According to HSE06, monoclinic Cu$_{2}$ZnSiTe$_{3}$S in Cm has a calculated band gap of 1.12 eV.

According to r²SCAN, hexagonal GaZr$_{4}$N$_{3}$ in P6$_{3}$/mmc has a Wulff shape elongation of 1.3, a flatness of the minimum-surface-energy crystal shape of 1, a dominant facet family's share of the equilibrium crystal shape (ECS) area of 38 %, a Wulff-shape surface energy Σγ_hkl A$_{hkl}$/ΣA_hkl of 1.92 J/m², a formation energy of a 5-nanometer particle of -1.396 eV per atom and a sphericity of the equilibrium crystal shape of 0.93.

At the HSE06 level, Ba8W16SiO51(TeO3)7 in Cm shows a calculated band gap of 4.04 eV.

According to HSE06, monoclinic Mg(BF$_{4}$)F in C2/c has a calculated direct band gap of 9.96 eV.

At the r²SCAN level, monoclinic Cd$_{3}$O$_{2}$S in Cc shows a bulk elastic modulus of 88 GPa.

According to HSE06, cubic Ga$_{8}$As$_{7}$N in F$\bar{4}$3m has a formation energy from the elements of -0.32 eV per atom.

According to HSE06, monoclinic Pb$_{8}$In$_{15}$AlO$_{40}$ in Cm has a bandgap calculated with spin–orbit coupling (SOC) of 1.67 eV.

At the r2SCAN+rVV10 level, rhombohedral Ba$_{3}$V$_{2}$S$_{8}$ in R$\bar{3}$m shows a calculated band gap of 1.47 eV.

According to r2SCAN with spin-orbit coupling, monoclinic Bi$_{2}$(TeO$_{3}$)$_{3}$ in P2$_{1}$/c has a VB-edge spin splitting Δ$_{v}$ from r2SCAN of 0.000 meV, a r²SCAN linear spin-splitting constant α$_{VBM}$ of 0.00 eV Å, a Rashba contribution to the spin texture at the valence band edge (r2SCAN) of 0.00 %, a conduction-band-edge spin splitting calculated with r²SCAN of 0.000 meV and a linear spin-splitting coefficient at the conduction band minimum (r2SCAN) of 0.00 eV Å.

According to r2SCAN+rVV10, the (0001) surface plane of 4H-tin disulfide in P6$_{3}$mc has a specific surface energy of 0.14 J/m².

According to HSE06, orthorhombic Bi$_{3}$TaO$_{7}$ in C222$_{1}$ has a calculated direct band gap of 3.53 eV and a bandgap calculated with spin–orbit coupling (SOC) of 3.00 eV.

At the the study of a defect (r2SCAN, along one configuration coordinate) level, Sn on the P site in monoclinic LaP$_{7}$ in P2$_{1}$/c shows a full width at half-maximum (FWHM) of the defect-related PL band at 300 K of 0.21 eV and a HR factor of the defect of 5.7.

At the r2SCAN+rVV10 level, rhombohedral HgAsP in R3m shows a calculated band gap of 0.58 eV.

According to r²SCAN, cubic PrThCo$_{4}$ in F$\bar{4}$3m (no spin) (remark: 4f levels left out) has a calculated band gap of 0.00 eV.

At the DD-r2SCANH level, Na5P3O10 in C2/c shows a bandgap difference (lowest direct − fundamental, DD-r2SCANH) of 0.15 eV.

According to r²SCAN, the (112) surface of NbCo2B4 in Immm (no spin) has an electron work function of 4.84 eV.